rhombohedral Ba₂AuO₂I(112̄0) surface (R3̄m, #166), thickness t = 6.5 Å
functional: sX-LDA
theoretical band gap: 2.93 eV

monoclinic Ba₄N₂BrI (C2/m, #12)
functional: HSE06
theoretical band gap: 1.99 eV

orthorhombic BeHg₂S₃ (Cmc2₁, #36)
functional: revPBE0
theoretical band gap: 2.52 eV

tetragonal Pb₅SSe₂Te₂ (I4mm, #107)
functional: r2SCAN+SOC
theoretical band gap: 0.26 eV

orthorhombic CuNi₃O₄ (Fmmm, #69)
functional: r2SCAN+rVV10
theoretical band gap: 0.00 eV

tetragonal ordered Sr₀.₅Ca₀.₅Si₂(100) surface (I4̄m2, #119), thickness t = 6.5 Å
functional: LDA
theoretical band gap: 0.00 eV

rhombohedral RuIr₃(101̄0) surface (R3̄m, #166), thickness t = 7.8 Å
functional: PBEsol
theoretical band gap: 0.00 eV

orthorhombic Na₂UO₄(100) surface (Pbam, #55), thickness t = 14.2 Å
functional: HSE06
theoretical band gap: 3.60 eV

monoclinic In₂Ga₂Te₅S (Cm, #8)
functional: HSE06+D3(BJ)
theoretical band gap: 0.95 eV

monoclinic Nb₄Ru₅Ni(110) surface (C2/m, #12), thickness t = 8.0 Å
functional: r2SCAN
theoretical band gap: 0.00 eV

tetragonal Rb₂RuCl₅Br(100) surface (I4mm, #107), thickness t = 7.0 Å
functional: HSE06
theoretical band gap: 1.74 eV

monoclinic Sr₃RuC₄(010) surface (C2/m, #12), thickness t = 3.7 Å
functional: r2SCAN
theoretical band gap: 0.49 eV